{"formula": "monoclinic HfO₂(1̄11) ALD starting surface with 2.3 terminal hydroxyls and 2.3 bridging hydroxyls (OH) per nm²", "case": "reaction O-H* + Cu(hfac)(vtms) → O-Cu(vtms)* + Hhfac (first ligand exchange; vtms = vinyltrimethylsilane), cell cross-section 1.31 nm² parallel to the surface", "xc": "HSE06-D3(BJ)//r2SCAN+rVV10", "remark": "r2SCAN+rVV10 missed its lab check on barriers; a higher saddle may lie on the way; a lower path may exist", "transition-state energy relative to the separated reactants [eV]": -0.15, "energy barrier of the reverse surface reaction, from adsorbed products [eV]": 0.02}
{"formula": "α-cristobalite SiO₂(101) with a single-silanol density of 4.9 nm⁻²", "case": "gain peak (mostly the wag of CH2 bonded to C and Mo) in the infrared difference spectrum (after less before, reacting groups only, field normal to the surface, 20 cm-1 line width) of the step O-MoCl4* + AlEt3 → O-MoEtCl3* + AlEt2Cl (earlier: MoCl5 binds at O-H and loses Cl as HCl), cell covering 1.6 square nanometres", "xc": "r2SCAN+rVV10", "remark": "such values missed their lab check in r2SCAN+rVV10; the product may have lower forms", "ω_harm [cm^-1]": 1167}
{"formula": "N₂O(ad) → NO(ad) + N(ad) on Mo(110) with toluene precoverage 1.1 nm⁻²", "case": "1.75 nm² of surface per periodic cell", "xc": "rev-vdW-DF2", "remark": "not checked against measurements; an adsorbed state may be short-lived; it may split as it lands", "reaction energy with each species adsorbed separately [eV]": -2.64}
{"formula": "TiSi₂", "sg": "Cmcm", "case": "cobalt diffusion via vacancies, Ti-site substitution plus Ti vacancy, a < c < b cell convention", "xc": "optB86b-vdW on r2SCAN geometries", "remark": "not checked against measurements; an upper bound; a lower path may be missing; activation energies built on it missed their lab check", "activation energy for migration in the [100] direction [eV]": 3.84, "upper bound on Em for in-plane migration in (010) [eV]": 4.07, "upper bound on the 3D migration barrier [eV]": 5.68, "highest saddle-point energy for solute jumps, relative to the most stable solute–vacancy pair [eV]": 2.34}
{"formula": "bare Cu(111) surface", "case": "C atom (bonded to O and 3 C) of intact adsorbed tBuOH, surface coverage 1.14 nm⁻²", "xc": "r2SCAN ΔSCF on r2SCAN+rVV10 geometries", "remark": "its lab check passed, but had no case like this; the hole is probably overscreened in this small cell", "C 1s binding energy (referenced to the Fermi level, calibrated to one measured line) [eV]": 286.93}
{"formula": "the aqueous reaction HOCl + SiH(OH)(SiH3)2 → HCl + Si(OH)2(SiH3)2", "case": "undissociated molecules at 1 mol/L in pure water, no explicit solvent", "xc": "LC-ωPBE-D3(BJ)/SMD//B3LYP-D4", "remark": "checked against only a few measurements", "free energy of reaction ΔGr (T = 25 °C) [kJ/mol]": -350.5}
{"formula": "InP", "case": "(O_P–N_P) defect complex, charge 0, spin 1/2, about Cs symmetry, nucleus: In with 1 N at 2.23 Å and 3 P at 2.58 to 2.59 Å, 3.72 Å from the atom with the most spin", "xc": "hybrid DFT (HSE06)", "spin density integrated over the atom's Voronoi cell [electrons]": 0.017, "s-orbital spin population in the atom's PAW sphere [electrons]": 0.007, "site-projected net spin of p character (PAW sphere) [electrons]": 0.013, "Nd↑ − Nd↓ in the atom's PAW sphere [electrons]": 0.002}
{"formula": "CH3 adsorbed on Ru(10-15) precovered with 1.8 acac per nm²", "case": "1.69 nm² cell, acac: acetylacetonate", "xc": "optB88-vdW//rev-vdW-DF2", "remark": "the same calculation in rev-vdW-DF2 missed its lab check on clean surfaces", "chemisorption or physisorption energy (negative if bound) [eV]": -2.55}
{"formula": "Bi₃SbTe₆", "sg": "R3̄m", "case": "point defect Asᵢ, alloy with ordered site occupancies", "xc": "r2SCAN+rVV10 with HSE06 band edges", "remark": "a lower state may be missing; this method missed its lab check on levels", "no-phonon line energy for hole trapping by the defect in charge state -1 [eV]": 0.39}
{"formula": "4H-SiC", "sg": "P63mc", "case": "Ta on C's site, 4H polytype, quasi-cubic (k) C site, charge +3, Ta relaxed off the site, like an interstitial beside a vacancy, no free-carrier scattering, 1e20 defects/cm³", "xc": "PBEsol (partly with r2SCAN force constants) + T-matrix and Boltzmann transport", "remark": "the same calculation in r2SCAN missed its lab check on dopants that give free carriers; the defect's scattering is probably a little low; from a small supercell, whose images affect the defect strongly", "average defect scattering rate of 2 THz phonons from the force-constant difference alone [ns⁻¹]": 0.68, "average defect scattering rate of 3 THz phonons from the force-constant difference alone [ns⁻¹]": 4.3, "average defect scattering rate of 4 THz phonons from the force-constant difference alone [ns⁻¹]": 22, "average defect scattering rate of 6 THz phonons from the force-constant difference alone [ns⁻¹]": 250, "average defect scattering rate of 8 THz phonons from the force-constant difference alone [ns⁻¹]": 200, "average defect scattering rate of 12 THz phonons from the force-constant difference alone [ns⁻¹]": 230}
{"formula": "NbN", "sg": "P6̄m2", "case": "O bound to the Nb vacancy, O with 2 Nb and 4 N neighbors, including Nb vacancy formation, chemical potentials from gaseous O₂ for O and the pure element for Nb", "xc": "DFT (r2SCAN)", "remark": "not checked against measurements", "solution energy E_sol excluding zero-point energy [eV]": 3.01, "E_sol (with ZPE) [eV]": 3.06}
{"formula": "GaAs", "case": "point defect Pt_Ga, in the q = +1 charge state", "xc": "DFT (r2SCAN)", "remark": "rough, as its electronic state depends on the k-points; rough, as its distortion may be an artifact of one k-point", "Pt displacement from the ideal lattice site [Å]": 0.15}